Relaxed structures from a DFT study of interstitial H in amorphous In-W oxide (In:W = 14:1)

They can include metastable forms and reference structures, such as a clean host or a free molecule. Learned potentials proposed many of the starting structures, and made any amorphous part.

A periodic cell (HIn56O96W4, charge -1), relaxed in r2SCAN:
157
Lattice="12.7954 0 0 0 12.7954 0 0 0 12.7954" pbc="T T T"
O 8.274 0.301 0.099
O 1.501 1.57 0.195
O 4.966 12.687 0.283
O 0.236 8.312 0.414
O 6.523 2.75 0.451
O 0.375 4.747 0.738
O 4.016 9.932 0.725
O 9.764 10.084 0.721
In 1.595 9.861 0.751
In 5.105 4.505 1.101
In 1.396 6.596 1.062
O 3.894 2.617 1.199
O 5.565 6.95 1.174
In 11.177 8.617 1.229
In 0.384 0.243 1.322
In 6.607 0.821 1.266
O 7.629 5.07 1.285
O 11.062 0.317 1.401
In 1.841 3.286 1.474
O 9.751 6.998 1.533
O 2.981 5.179 1.566
In 7.949 10.664 1.73
O 9.452 2.812 1.816
In 11.349 3.816 1.816
O 1.962 11.556 1.829
In 7.614 7.063 1.931
In 4.275 11.586 2.034
O 2.325 8.242 2.056
In 4.452 8.374 2.125
O 0.049 2.463 2.314
O 6.366 11.842 2.442
O 11.561 10.427 2.636
In 7.759 3.575 2.778
O 7.331 8.952 2.783
O 3.494 0.343 3.199
O 5.335 4.228 3.175
O 11.919 8.009 3.176
O 6.672 1.739 3.252
In 4.452 2.177 3.296
O 8.868 11.81 3.293
In 10.764 12.526 3.373
O 11.364 4.963 3.478
O 3.996 9.939 3.517
O 0.168 12.788 3.463
O 2.529 3.183 3.641
In 3.2 5.209 3.649
In 10.29 6.721 3.561
O 1.361 6.325 3.904
O 4.032 7.138 3.925
O 8.255 6.623 4.112
In 1.977 11.981 4.096
In 2.129 8.256 4.161
In 0.018 1.885 4.336
W 11.872 9.708 4.286
O 0.948 10.002 4.275
In 7.41 12.6 4.503
O 10.793 1.428 4.615
O 8.309 3.699 4.807
O 10.095 8.845 4.813
In 7.973 8.712 4.889
O 5.444 12.321 4.973
In 12.671 5.544 5.09
O 11.345 11.174 5.119
In 5.219 10.261 5.159
O 4.559 2.271 5.49
O 0.333 3.529 5.479
O 6.025 8.365 5.456
O 1.716 0.963 5.606
In 5.128 6.553 5.612
O 10.736 6.342 5.674
O 7.395 10.645 5.699
In 2.495 3.04 5.807
In 6.583 2.955 5.769
O 3.346 4.999 5.795
O 3.103 11.354 5.848
O 12.304 8.44 5.858
O 8.018 1.156 6.092
In 8.734 5.379 6.057
O 6.399 5.087 6.228
O 2.302 8.674 6.296
In 4.315 0.378 6.425
In 9.992 1.993 6.416
W 10.715 8.078 6.746
O 8.823 7.627 6.767
O 10.348 3.978 7.046
O 0.539 5.621 7.119
W 2.707 10.095 7.298
O 4.642 10.097 7.317
O 10.473 9.715 7.418
O 11.938 1.506 7.458
In 1.096 0.608 7.615
In 12.436 3.752 7.613
O 4.469 6.759 7.572
O 1.63 2.964 7.743
In 2.562 5.735 7.655
O 6.415 2.801 7.822
In 6.858 10.799 7.781
O 1.38 11.231 7.821
O 5.843 12.672 7.831
O 8.184 5.276 8.148
O 3.271 0.817 8.188
In 7.572 1.082 8.317
O 11.1 7.198 8.297
In 5.86 4.849 8.351
O 9.455 1.935 8.644
O 6.918 8.958 8.624
O 8.402 11.872 8.677
In 8.156 7.263 8.915
In 4.979 8.264 8.898
O 2.927 9.333 8.942
O 3.776 4.4 8.972
In 9.523 4.042 9.25
In 10.141 10.786 9.165
O 2.282 6.664 9.44
In 2.599 2.568 9.526
In 11.416 1.249 9.561
O 11.814 11.91 9.61
In 4.744 0.231 9.667
O 0.909 1.016 9.724
O 11.647 3.498 9.663
O 6.267 6.579 9.71
O 9.519 8.67 9.825
H 6.43 4.125 9.953
O 12.452 8.736 10.002
O 5.671 11.222 10.238
O 6.776 1.015 10.348
O 9.711 6.025 10.298
W 11.218 7.449 10.308
In 1.703 8.209 10.59
In 0.963 11.862 10.674
O 4.267 2.07 10.768
O 12.382 6.175 10.751
In 3.125 5.359 10.871
O 4.609 8.466 10.948
O 1.749 3.793 11.032
O 3.11 12.325 10.987
O 9.38 11.11 11.09
In 6.31 2.942 11.193
O 8.496 3.605 11.225
In 7.419 11.967 11.232
O 10.74 1.114 11.515
In 12.558 4.209 11.485
O 1.995 10.041 11.454
In 4.225 10.466 11.539
In 5.807 7.006 11.793
In 8.761 9.136 11.828
O 4.982 5.026 11.886
O 10.644 7.947 11.961
O 2.417 6.905 12.085
O 7.838 7.259 12.301
In 9.042 5.457 12.355
In 3.436 1.137 12.482
O 12.758 11.595 12.522
In 10.643 11.987 12.514
In 9.37 2.199 12.608
O 10.733 4.14 12.6
O 7.131 10.274 12.56

A periodic cell (HIn56O96W4, charge -1), relaxed in HSE06:
157
Lattice="12.7954 0 0 0 12.7954 0 0 0 12.7954" pbc="T T T"
O 8.241 0.363 0.096
O 1.499 1.56 0.216
O 4.977 12.731 0.293
O 6.453 2.791 0.402
O 0.223 8.341 0.481
O 0.361 4.738 0.719
O 3.98 9.933 0.701
O 9.803 10.142 0.687
In 1.633 9.839 0.751
In 1.371 6.593 1.028
In 5.024 4.449 1.055
O 3.845 2.608 1.201
O 5.616 7.034 1.192
In 0.386 0.217 1.306
In 6.6 0.873 1.272
O 7.721 5.097 1.295
In 11.183 8.679 1.284
O 11.074 0.29 1.382
In 1.809 3.281 1.492
O 2.929 5.178 1.573
O 9.763 7.13 1.606
O 9.443 2.813 1.807
In 11.331 3.831 1.819
In 7.995 10.681 1.767
O 1.962 11.542 1.819
In 7.648 7.088 1.927
In 4.318 11.586 2.007
O 2.321 8.211 2.067
In 4.422 8.365 2.135
O 0.026 2.491 2.334
O 6.4 11.873 2.418
O 11.485 10.429 2.718
In 7.762 3.603 2.775
O 7.456 8.966 2.809
O 5.29 4.245 3.118
O 3.53 0.327 3.185
O 6.657 1.782 3.215
O 11.952 8.039 3.232
In 4.446 2.181 3.303
O 8.881 11.863 3.304
In 10.786 12.521 3.358
O 0.189 12.79 3.441
O 11.341 4.982 3.469
O 4.086 9.964 3.457
O 2.538 3.177 3.649
In 3.199 5.204 3.647
In 10.316 6.76 3.586
O 1.34 6.271 3.94
O 3.985 7.142 3.956
O 8.291 6.618 4.149
In 1.997 11.982 4.064
In 2.045 8.195 4.159
In 0.02 1.866 4.334
O 0.953 9.991 4.266
W 11.881 9.718 4.352
In 7.42 12.62 4.5
O 10.811 1.391 4.637
O 8.242 3.737 4.803
In 7.995 8.693 4.896
O 10.117 8.859 4.877
O 5.478 12.315 4.987
In 12.646 5.494 5.104
In 5.247 10.252 5.125
O 11.401 11.186 5.177
O 6.036 8.35 5.408
O 4.584 2.257 5.502
O 0.326 3.497 5.483
O 1.715 0.967 5.594
In 5.109 6.566 5.629
O 10.75 6.342 5.694
O 7.402 10.627 5.661
In 2.496 3.028 5.801
In 6.581 2.972 5.828
O 3.339 4.977 5.796
O 3.115 11.362 5.807
O 12.314 8.45 5.906
O 8.018 1.182 6.08
In 8.744 5.384 6.05
O 6.355 5.091 6.277
O 2.303 8.696 6.268
In 4.342 0.357 6.425
In 10.018 1.949 6.437
O 8.839 7.635 6.785
W 10.727 8.071 6.778
O 10.363 3.939 7.032
O 0.547 5.571 7.12
W 2.724 10.104 7.257
O 4.644 10.107 7.265
O 11.956 1.484 7.473
O 10.505 9.686 7.471
In 1.122 0.606 7.601
In 12.45 3.717 7.617
In 2.564 5.726 7.644
O 4.426 6.799 7.558
O 1.646 2.931 7.737
In 6.898 10.786 7.721
O 1.401 11.236 7.764
O 5.858 12.641 7.847
O 6.471 2.807 7.884
O 8.212 5.277 8.138
O 3.296 0.797 8.177
In 7.597 1.041 8.31
O 11.081 7.176 8.315
In 5.872 4.838 8.387
O 8.471 11.863 8.508
O 9.471 1.913 8.635
O 6.902 8.966 8.595
In 8.15 7.271 8.902
In 4.98 8.265 8.884
O 2.942 9.364 8.908
O 3.778 4.412 8.968
In 9.542 4.024 9.212
In 10.126 10.797 9.171
O 2.271 6.674 9.411
In 2.617 2.573 9.517
In 11.433 1.235 9.56
In 4.735 0.195 9.665
O 0.922 0.994 9.706
O 11.649 3.483 9.658
O 6.279 6.585 9.691
O 11.796 11.898 9.658
O 9.497 8.655 9.851
O 12.421 8.703 9.997
H 6.296 4.223 10.111
O 6.788 0.959 10.329
O 9.707 6.003 10.301
W 11.188 7.432 10.333
O 5.65 11.222 10.31
In 1.66 8.217 10.529
In 0.959 11.872 10.684
O 4.264 2.032 10.75
O 12.349 6.165 10.763
In 3.086 5.389 10.856
O 4.615 8.454 10.926
O 1.733 3.804 10.992
O 3.094 12.311 11.002
In 6.359 2.854 11.138
O 9.311 11.142 11.066
O 8.511 3.555 11.188
In 7.352 11.952 11.343
O 1.96 10.023 11.434
O 10.752 1.114 11.508
In 12.547 4.21 11.478
In 4.156 10.428 11.506
In 5.819 7.034 11.805
O 4.889 5.148 11.922
In 8.78 9.14 11.851
O 2.325 6.927 12.042
O 10.651 7.947 11.975
In 8.994 5.402 12.302
O 7.855 7.243 12.278
In 3.427 1.137 12.478
O 12.756 11.606 12.506
In 10.657 11.986 12.467
In 9.407 2.194 12.608
O 10.719 4.144 12.602
O 7.165 10.249 12.626
